- V8AlGe2 in C2/m: r²SCAN plasma frequency 1.75 eV, rms Fermi velocity 1.71 ×10⁵ m/s, resistivity times mean free path 29.8 ×10⁻¹⁶ Ω m², lowest plasma frequency 1.47 eV, highest plasma frequency 1.94 eV, resistivity times mean free path along best axis 26.3 ×10⁻¹⁶ Ω m²